Computed values

Task: estimate the hybrid DFT (HSE06) result for N on O's site in MgO (Fm-3m) (charge +2, spin 1/2, about C2v symmetry, nucleus: Mg with 6 O at 2.04 to 2.29 Å, 3.06 Å from the atom with the most spin, mean of 2 alike) (remark: this charge is never the stable one; the isotropic part lacks core polarization).
Answer: isotropic ²⁵Mg hyperfine coupling a -1.56 MHz and axial ²⁵Mg hyperfine coupling b (A∥ = a + 2b) -0.32 MHz

Q: What does PBEsol on HSE06 geometries give for B on Si's site next to Mg on Si's site in α-quartz SiO2 (P3221) (charge -2, spin 1/2, about C1 symmetry, nucleus: Mg with 4 O at 1.87 to 2.00 Å, part of the defect, 2.0 Å from the atom with the most spin) (remark: the isotropic part lacks core polarization)?
A: The isotropic ²⁵Mg hyperfine coupling a is 2.85 MHz and the axial ²⁵Mg hyperfine coupling b (A∥ = a + 2b) is -0.25 MHz.